DFT results

Calculations on a Ta-on-Ir substitution (Ta_Ir) in AlIr (Pm3̄m, No. 221) with PBEsol on r²SCAN geometries (remark: not checked against measurements) yield a dissolution energy of Ta with elemental bulk Ta and Ir as reference states of 2.69 eV.
Calculations on Ru (P6₃/mmc, No. 194) (biaxial tension, εxx = εyy, σzz = 0, z ⊥ (112̄0)) with r2SCAN meta-GGA yield an energy relative to the unstrained crystal at 0.8% in-plane biaxial strain of 3.6 meV atom⁻¹, an energy relative to the unstrained crystal at 2% in-plane biaxial strain of 22.5 meV atom⁻¹, an energy relative to the unstrained crystal at 4% in-plane biaxial strain of 86.5 meV atom⁻¹ and an energy relative to the unstrained crystal at 6% in-plane biaxial strain of 184.9 meV atom⁻¹.
Calculations on the complex formed by a Nb-on-Hf substitution and an Y-on-Hf substitution (Nb_Hf–Y_Hf) in baddeleyite-type HfO₂ (q = 0) with r2SCAN meta-GGA (remark: such values missed their lab check, which had only other elements) yield an initial-state chemical shift of the hafnium 4f binding energy for one atom 3.1 Å from the centre of the defect, referenced to the perfect lattice of -0.12 eV.
With r²SCAN on HSE06 geometries, we obtain for the complex formed by an Al-on-Ga substitution and a Zn-on-Ga substitution (Al_Ga–Zn_Ga) in β-Ga₂O₃ (C2/m, No. 12) (charge +1, spin 1, on the Ga site with 4 O at a mean 1.84 Å and the Ga site with 6 O at a mean 2.00 Å, about C1 symmetry, nucleus: O with 3 Ga at 1.86 to 2.01 Å, 2.41 Å from the atom with the most spin) (remark: in a test radical the isotropic part was over 25% off the all-electron value) a ¹⁷O Fermi contact term of -26.3 MHz and an A_dip(¹⁷O) (A∥ = A_iso + 2A_dip) of -19.2 MHz.
With r²SCAN+rVV10//rev-vdW-DF2, we obtain for the reaction Ti(CH3CH(CH3)O)4(g) + 9/2 [AlH(CH3)2]2(g) → Al3Ti(s) + 6 AlH2(CH3)(g) + 4 CH3C(CH3)O(g) + 4 CH3CHCH2(g) + 13/2 H2(g) (remark: this method missed its lab check, putting depositions too far uphill) an electronic energy of reaction of 19.48 eV, a free energy of reaction, ΔGr, at 200 °C and a partial pressure of 1 bar for each gas of 7.45 eV, a free energy of reaction, ΔGr, at 300 °C and a partial pressure of 1 bar for each gas of 5.37 eV and a free energy of reaction, ΔGr, at 400 °C and a partial pressure of 1 bar for each gas of 3.30 eV.
Calculations on extra O atom at an interstitial site in an Ru(0001)/a-Al₂O₃/Ru(0001) sandwich (3.6 Å from the outermost electrode plane at interface 1, in a-Al₂O₃, 10.5×10¹³ cm⁻²) with LAK (remark: one site in one model; the defect moves or rebonds away from this site; includes a wider rearrangement of the stack; only its sign was checked against measurements) yield an electron barrier shift (positive for an increase in effective work function) of -0.31 eV.
Calculations on Sb_Co at a basal <a>-type edge dislocation in Co (P6₃/mmc, No. 194) (b = 1/3⟨11-20⟩, line direction ⟨1-100⟩, slip plane (0001), one defect per 8.7 Å of dislocation line) with RPBE yield a Sb nearest-neighbour distance at the dislocation core of 2.54 Å, a Löwdin charge on Sb at the dislocation core of -0.37 e, a Hirshfeld-projected atomic moment of antimony at the dislocation core of 0.08 μB, a distance from the dislocation core center to the most stable site of 3.1 Å and an excess Voronoi cell volume at its preferred segregation site in the solute-free core of 6.3 %.
With HSE06-D3(BJ)//r²SCAN+rVV10, we obtain for the etch step (*N)SiF3 + Cl2(g) → *NCl + SiClF3(g) (Cl2 breaking the last Si-N back bond; once the site has reacted with 2 HF; the site also has a dative bond) on (0001) face of beta-Si₃N₄ carrying 6.0 NH₂ and 6.0 NH groups per square nanometer (A_cell = 1.50 nm²) (remark: not checked against measurements; other bonds change too; the reference surface relaxed to a lower form) a ΔE_rxn with reactants and products at infinite separation of 0.09 eV.
With r2SCAN meta-GGA, we obtain for Ta at the coincidence interface of Cu(111) with C-terminated 3C-SiC(-1-1-1) (one solute atom per 0.72 nm², matched at 13:9 surface cells, rotated by 13.9°, SiC strained by -1.4% and -1.4%) (remark: this method missed its lab check; an idealized interface, with no sites tried inside the SiC) a solute-induced change in the work of separation per solute atom in the Rice-Wang model, solute on the Cu side after fracture (negative = embrittling) of 1.38 eV and a segregation-induced change in ideal work of fracture per unit area, solute ending up on the Cu fracture surface of 0.31 J/m^2.
Calculations on polar orthorhombic (Pca21) HfO2 with Lu on 6.25% of the cation sites and compensating vacancies on 1.56% of the O sites ((111) film at 0% biaxial strain, one quasi-random Hf30Lu2O63 cell, uniform polarization reversal through the tetragonal structure) with r2SCAN meta-GGA (remark: the same calculation in r2SCAN+rVV10 missed its lab check; real films switch at far lower fields) yield an Ec (intrinsic, max. path slope, forward) of 15.0 MV/cm and an Ec,int from the path's maximum slope, backward direction of 14.3 MV/cm.
Calculations on the complex formed by a Mn-on-Ga substitution and a H interstitial defect (Mn_Ga–Hᵢ) in alpha-GaN (charge +1, spin 2, about Cs symmetry, nucleus: Ga with 4 N at 1.91 to 1.99 Å and 1 Mn at 2.72 Å, 2.72 Å from the atom with the most spin, mean of 2 alike) with PBEsol on HSE06 geometries yield a nuclear quadrupole coupling constant (NQCC) of gallium-69 of -19.9 MHz and an atomic spin population (Voronoi partitioning) of 0.011 electrons.
Calculations on the reaction Rh(EtCp)(cod)* → Rh(cyclo[CH2CH2CHCHCH2CHCHCH])(EtCp)* + H* on Rh(111) precovered with 10.2 H per nm² (1.57 nm² cell, cod: 1,5-cyclooctadiene) with harmonic transition-state theory on optB88-vdW//rev-vdW-DF2 (remark: the same calculation in rev-vdW-DF2 missed its lab check on clean surfaces' barriers; may be too fast, as any rise to the separated fragments isn't counted) yield a log10 of the forward rate coefficient in s⁻¹ at 200 °C of 7.9, a log10 of the forward rate coefficient in s⁻¹ at 300 °C of 8.7 and a log10 of the forward rate coefficient in s⁻¹ at 400 °C of 9.3.
With PBEsol ΔSCF on r²SCAN+rVV10 geometries, we obtain for an N atom (bonded to 2 C, and to Zr of the surface) of intact adsorbed imidazole on hydroxylated monoclinic ZrO2(-111), with 4.5 bridging OH per nm² (coverage 0.75 per nm²) (remark: not checked against measurements) a core-level N 1s binding-energy shift (relative to N bonded to 2 C in gaseous imidazole) of -0.02 eV.
With DFT (PBEsol), we obtain for the band of the bend of CH bonded to two C and Ru (mixed with the skeletal bend at CH bonded to two C and Ru; the 6th highest in wavenumber of 6 such; 5 modes per cell) at the reacting site after the step RuCp2 → Ru(C5H5)* + C5H5* on (2×2)-O/Ir(111), 0.25 ML in fcc hollow sites (1.0 nm² per periodic cell) (remark: not checked against measurements; the product may have lower forms) an IR intensity per cell with the field normal to the surface of 23 km/mol.
Calculations on polar o-phase (Pca21) ZrO₂ containing uncompensated O vacancies at a site concentration of 3.12% ((001) film at -2% biaxial strain, Zr32O62 cell, lowest unconstrained path found for polarization reversal in 32 formula units) with DFT-LDA (remark: not checked against measurements; the path passes a structure below both polar states; a path that begins at a vacancy wasn't tried) yield a transition-state energy for polarization switching, relative to the initial polar state of 30.5 meV per formula unit.
With harmonic transition-state theory on rev-vdW-DF2, we obtain for the reaction (CH3)3CNH2* + O* → (CH3)3CNH* + OH* on Mo(110) precovered with 10.7 O per nm² (1.12 nm² cell) (remark: this method missed its lab check on clean surfaces' barriers; the layer has a lower arrangement that the search missed; the layer rearranges into a higher form than its reference, and a lower one may exist; may be too fast, as any rise to the separated fragments isn't counted) a base-10 logarithm of the per-site forward rate constant in s⁻¹ at 200 °C and unit coverages of 1.4, a base-10 logarithm of the per-site forward rate constant in s⁻¹ at 300 °C and unit coverages of 3.3 and a base-10 logarithm of the per-site forward rate constant in s⁻¹ at 400 °C and unit coverages of 4.7.
Calculations on the complex formed by a Be-on-Al substitution and a N-site vacancy (Be_Al–V_N) in wurtzite AlN (charge -1, spin 1/2, about Cs symmetry, nucleus: Al with 3 N at 1.92 to 1.96 Å, 2.98 Å from the atom with the most spin, mean of 2 alike) with DD-PBE0 on HSE06 geometries (remark: the isotropic part lacks core polarization) yield an isotropic component of the aluminum-27 hyperfine interaction of 86.1 MHz and a ²⁷Al dipolar hyperfine coupling b (A∥ = a_iso + 2b) of 14.0 MHz.
With r²SCAN+rVV10, we obtain for a 2-atom Nb cluster on graphene (unreacted with the surface) (remark: this method missed its lab check) an energy difference between heaped or upright and flat-lying structures (former minus latter) of 0.43 eV.
Calculations on the P21/c monoclinic phase of HfO₂ with Sn dopants occupying 6.25% of cation sites (epitaxially strained to the (001) plane of the polar phase at +2% biaxial strain, in its own lowest-energy orientation, single Hf₃₀Sn₂O₆₄ SQS) with r²SCAN+rVV10 yield a mean Hf charge state from Bader partitioning, positive for electron loss of 2.73 e.
Calculations on interstitial C near the interface of Al2O3 on 4H-SiC(0001) (1.1 Å into the amorphous Al2O3 from interface 1, the Si face, (0001), of 4H-SiC against Al2O3, bonded to 1 Al + 2 O at charge +2, bonded to 3 Al + 1 O at charge -2) with TASK (remark: one site in one model; includes a wider rearrangement of the stack; the same calculation in HSE06 missed its lab check) yield a (+2/+1) charge transition level above the VBM of 4H-SiC of 0.29 eV and a (+1/0) charge transition level above the VBM of 4H-SiC of 1.74 eV.
Calculations on the reaction Si2H6(g) → SiH3* + SiH3* (dissociative adsorption; SiH3 goes to the In adatom and SiH3 to the In rest atom) at an adatom and the nearest rest atom (bare In and bare In) on clean InN(0001)-2×2 with In adatoms (1.30 nm² cell) with HSE06-D3(BJ)//r²SCAN+rVV10 (remark: not checked against measurements; its electronic state is in doubt) yield an E(product) − E(separated reactants) of -1.16 eV.
With LAK on r²SCAN geometries, we obtain for O-doped GaP (F-43m, 7.7×10²⁰ cm⁻³, 3.12% of P sites substituted) (periodically repeated neutral dopants, lattice constants fixed at the undoped r2SCAN values, no SOC) (remark: not checked against measurements) a calculated average energy of the dopant-induced band in the gap above Ev of 1.58 eV, a calculated energy of the in-gap impurity band bottom with respect to the valence band edge of 1.15 eV, a calculated upper edge of the in-gap impurity band relative to the VBM of 1.69 eV, an in-gap impurity band filling of 50 %, a proportion of the impurity-induced gap states residing on oxygen of 8 % and a weight of the in-gap impurity band on the neighbors of O of 39 %.
Calculations on the etch step (*Si)2(*SiCl)SiCl → the surface without it + SiCl2(g) (SiCl2 leaving, with its neighbour's Cl; doped with As; As in place of a subsurface Si, two bonds from the site) on Si(100)-(2×1), with one Cl on each dimer atom (1.18 nm² cell) with HSE06-D3(BJ)//r²SCAN+rVV10 (remark: r2SCAN+rVV10 missed its lab check on desorption; a state is metallic, and so sensitive to the k-mesh; for the first to leave a perfect terrace; for very heavy doping, and the dopant's effect is uncertain by about 0.1 eV; its electronic state is in doubt) yield a ΔEr (final state: separated products) of 5.12 eV.
Calculations on an O vacancy decorated with 2 H near the interface of Al₂O₃ on an Ga-terminated GaAs(001) substrate (0.1 Å into the amorphous Al2O3 from interface 1, the upper cation-terminated (001) face of GaAs against Al2O3) with HSE06 hybrid DFT (remark: one site in one model; not checked against measurements) yield a total detachment energy of 2 H to free atoms at unchanged charge state -1 of 4.59 eV.